| Compound | System | Method | Remark | Result |
|---|---|---|---|---|
| amorphous indium gallium oxide with an atomic In:Ga ratio of 1:2 | O atom (bonded to 2 In and 1 Ga; 3.53 Å from the defect) at an O vacancy (charge +2; the missing O was bonded to 2 In and 1 Ga; nearest metals In at 1.6 Å, Ga at 2.6 Å, In at 2.6 Å, Ga at 3.1 Å and Ga at 3.6 Å) | r2SCAN | such values missed their lab check; a learned potential made the glass; includes a lasting rearrangement of the glass | oxygen-17 quadrupolar coupling C_Q 5.32 MHz; quadrupolar asymmetry parameter ηQ 0.38 |
| amorphous Ga-Zn oxide (Ga:Zn = 5:1) | O atom (bonded to 2 Ga and 1 Zn; 3.84 Å from the defect) (the higher in coupling of 2 such) at interstitial H (charge +1; as a hydroxyl; nearest metals Ga at 2.4 Å, Ga at 2.5 Å, Ga at 2.9 Å, Ga at 3.0 Å and Ga at 3.0 Å) | LAK on r²SCAN geometries | such values missed their lab check; a learned potential made the glass | oxygen-17 quadrupolar coupling C_Q 5.27 MHz |
| amorphous gallium zinc oxide with an atomic Ga:Zn ratio of 1:2 | O atom (bonded to 1 Ga and 3 Zn; 3.12 Å from the defect) at an O vacancy holding two H (charge 0; as two H on metals; the missing O was bonded to 1 Ga and 3 Zn; nearest metals Ga at 1.8 Å, Zn at 2.1 Å, Zn at 2.2 Å, Zn at 3.1 Å and Zn at 3.2 Å) | HSE06 on r²SCAN geometries | such values missed their lab check; a learned potential made the glass; includes a lasting rearrangement of the glass; the sign means little, as η is near 1 | oxygen-17 quadrupolar coupling C_Q -2.03 MHz |
| amorphous InGaZnO_x (In/Ga/Zn molar ratio 3/2/1) | O atom (bonded to 3 In and 1 Ga; 2.57 Å from the defect) at an O vacancy with one H 6.8 Å away (charge +1; as H on metal; the missing O was bonded to 2 In, 1 Ga and 1 Zn; the metals nearest to the vacant site are Zn at 1.9 Å, In at 1.9 Å, Ga at 2.3 Å, In at 2.5 Å and In at 3.4 Å) | r2SCAN | such values missed their lab check; a learned potential made the glass; includes a lasting rearrangement of the glass | oxygen-17 quadrupolar coupling C_Q -3.51 MHz; quadrupolar asymmetry parameter ηQ 0.69 |
| amorphous gallium zinc oxide with an atomic Ga:Zn ratio of 2:1 | O atom (bonded to 3 Ga; 3.11 Å from the defect) at an O vacancy holding one H (charge +1; as H on metal; the missing O was bonded to 2 Ga and 2 Zn; nearest metals Ga at 2.2 Å, Zn at 2.4 Å, Ga at 2.4 Å, Zn at 2.6 Å and Ga at 3.5 Å) | r2SCAN | such values missed their lab check; a learned potential made the glass; the sign means little, as η is near 1 | oxygen-17 quadrupolar coupling C_Q 4.13 MHz; quadrupolar asymmetry parameter ηQ 0.94 |
| amorphous In-Ga-Zn oxide (In:Ga:Zn = 2:1:3) | O atom (bonded to 2 In and 1 Zn at 1.92 to 2.04 Å), defect-free, quenched sample 7 | r²SCAN with semicore states | such values missed their lab check; a learned potential made the glass | oxygen-17 quadrupolar coupling C_Q 5.27 MHz |
| amorphous gallium zinc oxide with an atomic Ga:Zn ratio of 1:1 | O atom (bonded to 1 Ga and 2 Zn; 3.41 Å from the defect) at an O vacancy holding two H (charge +2; as one H on metal and a hydroxyl; the missing O was bonded to 2 Ga and 1 Zn; nearest metals Zn at 1.7 Å, Ga at 1.8 Å, Ga at 3.0 Å, Ga at 3.1 Å and Ga at 3.6 Å) | LAK on r²SCAN geometries | such values missed their lab check; a learned potential made the glass; includes a lasting rearrangement of the glass | oxygen-17 quadrupolar coupling C_Q 4.70 MHz |
| amorphous In-Zn oxide (In:Zn = 2:1) | O atom (bonded to 1 In and 2 Zn; 3.16 Å from the defect) at an O vacancy holding one H (charge +1; as H on metal; the missing O was bonded to 3 In and 1 Zn; nearest metals In at 2.0 Å, Zn at 2.2 Å, In at 2.2 Å, In at 2.7 Å and Zn at 3.3 Å) | r2SCAN | such values missed their lab check; a learned potential made the glass | oxygen-17 quadrupolar coupling C_Q -2.00 MHz; quadrupolar asymmetry parameter ηQ 0.53 |